Computed values

formula; symmetry; system; method; remark; result
NiGe; Pnma; MnP-type structure, axes b < a < c, in tension along [010], other stresses relaxed; DFT (r2SCAN); -; "true tensile stress (at 11.2% tensile strain) 12.4 GPa; true tensile stress (at 11.9% tensile strain) 12.7 GPa; true tensile stress (at 12.2% tensile strain) 12.4 GPa; true tensile stress (at 12.5% tensile strain) 9.27 GPa"
copper (Cu); Fm-3m; under [211] uniaxial tensile stress; DFT (r2SCAN); -; "true tensile stress (at 1% tensile strain) 1.56 GPa; true tensile stress (at 2.5% tensile strain) 3.84 GPa; true tensile stress (at 5% tensile strain) 7.20 GPa; true tensile stress (at 7.5% tensile strain) 9.97 GPa"
trimolybdenum silicide (Mo3Si); Pm-3n; structure type Cr3Si, tensile axis ∥ [100], other σ_ij = 0; DFT (PBEsol); -; "true tensile stress (at 1% tensile strain) 4.13 GPa; true tensile stress (at 2.5% tensile strain) 9.75 GPa; true tensile stress (at 5% tensile strain) 17.7 GPa; true tensile stress (at 7.5% tensile strain) 24.1 GPa; true tensile stress (at 10% tensile strain) 29.2 GPa; true tensile stress (at 12.5% tensile strain) 33.1 GPa"
RuSi; Pm-3m; under a constant hydrostatic tension of 2 GPa, in tension along [111], other stresses relaxed, stress and strain counted from the hydrostatic state; DFT (r2SCAN); -; "true tensile stress (at 1% tensile strain) 1.94 GPa; true tensile stress (at 2.5% tensile strain) 5.01 GPa; true tensile stress (at 5% tensile strain) 9.57 GPa"
pentatungsten trisilicide (W5Si3); I4/mcm; structure type W5Si3, tensile axis ∥ [001], other σ_ij = 0; DFT (r2SCAN); past the first instability in r2SCAN; "true tensile stress (at 37.5% tensile strain) 32.2 GPa; true tensile stress (at 40% tensile strain) 32.2 GPa; true tensile stress (at 42.5% tensile strain) 31.9 GPa; true tensile stress (at 45% tensile strain) 31.2 GPa"
hafnium diboride (HfB2); P6/mmm; structure type AlB2, tensile axis ∥ [0001], other σ_ij = 0; DFT (r2SCAN); -; "true tensile stress (at 1% tensile strain) 4.13 GPa; true tensile stress (at 2.5% tensile strain) 10.0 GPa; true tensile stress (at 5% tensile strain) 19.2 GPa; true tensile stress (at 7.5% tensile strain) 27.1 GPa; true tensile stress (at 10% tensile strain) 34.1 GPa; true tensile stress (at 12.5% tensile strain) 40.0 GPa"
copper dialuminide (CuAl2); I4/mcm; C16-type, [110] tensile loading, transverse and shear stresses relaxed; DFT (r2SCAN); -; "true tensile stress (at 1% tensile strain) 1.68 GPa; true tensile stress (at 2.5% tensile strain) 3.96 GPa"
elemental ruthenium (Ru); Fm-3m; under [210] uniaxial tensile stress; DFT (PBEsol); past the first instability in r2SCAN; true tensile stress (at 20% tensile strain) 36.9 GPa
nickel monoaluminide (NiAl); Pm-3m; constant hydrostatic P = −2 GPa, tension ∥ [100], other σ_ij relaxed, σ and ε referenced to the state under P alone; DFT (r2SCAN); -; "true tensile stress (at 15% tensile strain) 8.94 GPa; true tensile stress (at 17.5% tensile strain) 10.2 GPa; true tensile stress (at 20% tensile strain) 11.3 GPa; true tensile stress (at 22.5% tensile strain) 12.4 GPa; true tensile stress (at 25% tensile strain) 14.2 GPa; true tensile stress (at 27.5% tensile strain) 16.5 GPa"
germanium (Ge); Fd-3m; ordered alloy with Si substituting for 1 of 16 Ge atoms, Ge15Si (R3m), uncharged cell, stretched in the [111] direction with all other strains free to relax; DFT (PBEsol); -; "true tensile stress (at 15% tensile strain) 13.6 GPa; true tensile stress (at 16.2% tensile strain) 13.8 GPa; true tensile stress (at 17.5% tensile strain) 14.0 GPa; true tensile stress (at 20% tensile strain) 13.8 GPa; true tensile stress (at 22.5% tensile strain) 13.5 GPa"
tin(IV) oxide (SnO2); P42/mnm; rutile-type, tension parallel to [110] (other stress components fully relaxed); RPBE; past the first instability in r2SCAN; "true tensile stress (at 10% tensile strain) 16.7 GPa; true tensile stress (at 12.5% tensile strain) 17.6 GPa; true tensile stress (at 13.6% tensile strain) 17.8 GPa; true tensile stress (at 15% tensile strain) 17.5 GPa; true tensile stress (at 17.5% tensile strain) 16.9 GPa"
Pd2Al3; P-3m1; D5₁₃, tension along [2-1-10] with the transverse and shear stresses relaxed to zero; DFT (PBEsol); -; "true tensile stress (at 1% tensile strain) 1.82 GPa; true tensile stress (at 2.5% tensile strain) 4.43 GPa; true tensile stress (at 5% tensile strain) 8.44 GPa; true tensile stress (at 7.5% tensile strain) 12.0 GPa; true tensile stress (at 10% tensile strain) 15.0 GPa; true tensile stress (at 12.5% tensile strain) 17.4 GPa"